At the r2SCAN, intrinsic part, bands filled at 300 K level, EuGe2-type CaSi<sub>2</sub> shows an unconventional spin Hall conductivity (r²SCAN, spin polarisation along the spin flow) of 1 ħ/e S/cm and a spin Hall conductivity (r2SCAN) of -1 ħ/e S/cm.
At the DFT (r2SCAN) level, the (211) surface plane of FeB-type TiB shows a workfunction of 3.80 eV.
At the DFT (r2SCAN) level, the (10-2) surface plane of RbGaI<sub>3</sub> (space group P2<sub>1</sub>/c) shows a surface energy σ of 0.07 J/m2.
At the DFT (r2SCAN) level, ordered Hf<sub>0.5</sub>Ti<sub>0.5</sub>Si<sub>2</sub> (space group Amm2) shows a magnetic moment per atom of 0.00 μB per atom.
According to Boltzmann equation in r2SCAN, Y<sub>3</sub>VO<sub>6</sub> (space group Cmc2<sub>1</sub>) (temperature: 300) (remark: without scattering by spins) has an avg. lattice thermal conductivity (LTC) at 300 K with the r2SCAN meta-GGA of 4.7 W/m-K, a κ<sub>lat</sub> along the lowest-conductivity axis (T = 300 K, BTE, r²SCAN) of 3.40 W/m-K and a κ<sub>L</sub> anisotropy (max/min) at 300 K from the r²SCAN phonon BTE of 1.79.
At the hybrid DFT (HSE06) level, MgGa2GeN4 (space group Pmn21) shows a calculated minimum direct band gap of 3.64 eV, a D<sub>calc</sub> of 5.27 g cm⁻³ and an E<sub>hull</sub> (compound itself excluded from the hull) of 3 meV/atom.
According to r2SCAN+U+rVV10, with HSE06's ε∞, rhombohedral BiFeO3 (space group R3c) has a frequency of the highest optical mode at the Γ point (LO–TO splitting included) of 663 cm^-1.
According to hybrid DFT (HSE06), Sr<sub>4</sub>Al<sub>6</sub>O<sub>12</sub>Se (space group I-43m) has a calculated minimum direct band gap of 4.12 eV and a calculated E<sub>gap</sub> with SO coupling of 4.03 eV.
According to r2SCAN+U, SrCu<sub>2</sub>O<sub>4</sub> (space group I4<sub>1</sub>/amd) has an atomic volume of 14.1 Å³ per atom.
According to phonons at Γ and the response to a field (r2SCAN), CuCdAlTe<sub>3</sub> (space group Cm) has a static dielectric constant used in AMSET of 10.8 and an effective polar optical phonon energy of 23 meV.
At the hybrid DFT (HSE06) level, Ca<sub>5</sub>Si<sub>2</sub>N<sub>6</sub> (space group C2/m) shows a calculated E<sub>gap</sub> of 3.72 eV.
According to r2SCAN+rVV10, LiSr<sub>3</sub>Sn (space group Cmcm) has a D<sub>calc</sub> of 3.47 g cm⁻³, an E<sub>hull</sub> (compound itself excluded from the hull) of 61 meV/atom, a cohesive energy of 2.58 eV/atom and a density of states at the Fermi level of 0.53 per eV per atom.
At the HSEsol, of the electrons alone, at long wavelengths level, Al<sub>5</sub>As<sub>3</sub>S<sub>3</sub> (space group Pmm2) shows an optical anisotropy Δn of 0.084 and a refractive index n of 2.455.
At the r2SCAN+rVV10 level, CsCl-type MgRh shows a rigidity modulus of 68 GPa and a modulus of elasticity of 175 GPa.
At the r2SCAN+U level, Ni<sub>3</sub>MnO<sub>6</sub> (space group Cmmm) shows a formation energy of -1.14 eV/atom.
At the r2SCAN+rVV10 level, Sr<sub>14</sub>Nb<sub>6</sub>O<sub>29</sub> (space group P1) shows a D<sub>calc</sub> of 4.95 g cm⁻³, an E<sub>hull</sub> (compound itself excluded from the hull) of 60 meV/atom and a cohesive energy of 6.23 eV/atom.
According to r2SCAN, harmonic, Ti<sub>3</sub>Ta<sub>2</sub>C<sub>4</sub> (space group P-3m1) has a r2SCAN frequency of the lowest optical mode at Γ (negative values denote imaginary frequencies) of 84 cm^-1, a max. phonon frequency at q = 0 (r2SCAN, without NAC) of 715 cm^-1, a minimum r2SCAN phonon frequency at cell-doubling zone-boundary points (negative if imaginary) of 52 cm^-1, a r2SCAN most negative phonon frequency (0 if no imaginary modes) of 0 cm^-1, a phonon cutoff frequency from r2SCAN of 723 cm^-1 and an average phonon frequency (r2SCAN) of 405 cm^-1.
According to DFT (r2SCAN), Ca<sub>2</sub>GaSi<sub>3</sub> (space group Imm2) has an atomic volume of 20.7 Å³ per atom.
At the phonons alone in r2SCAN, at 300 K level, Ta3B4 (space group Immm) shows an electron λ<sub>mfp</sub> (300 K, r2SCAN) of 11.6 nm.
According to DFT (r2SCAN), Mn<sub>2</sub>Rh (space group I4/mmm) has a formation energy of -0.40 eV/atom.
At the r2SCANh level, ZnInGaSe4 (space group I-4) shows a static dielectric constant κ of 9.5.
At the DFT (r2SCAN) level, CaHg3 (space group P63/mmc) shows a formation energy of -0.44 eV/atom. As measured, it has a formation enthalpy of -180 kJ/mol (298 K, Knudsen effusion mass spectrometry).
According to DFT (r2SCAN), YCdPb (space group P-62m) has an atomic volume of 26.6 Å³ per atom.
According to anisotropic Eliashberg theory in r2SCAN, Nb<sub>3</sub>GaN (space group Cmcm) has an anisotropic Eliashberg T<sub>c</sub> (r2SCAN, with any spin-orbit correction) of 3.3 K.